{"compound": "Al(N(CH3)2)(CH3)2 adsorbed on Mo(321)", "method": "detailed balance with unit sticking on r2SCAN+rVV10//rev-vdW-DF2", "remark": "the same calculation in rev-vdW-DF2 missed its lab check on binding energies; some starts fell apart, so it may be short-lived", "log10(k_des/s⁻¹) at 200 °C": -16.8, "log10(k_des/s⁻¹) at 300 °C": -10.5, "log10(k_des/s⁻¹) at 400 °C": -6.2}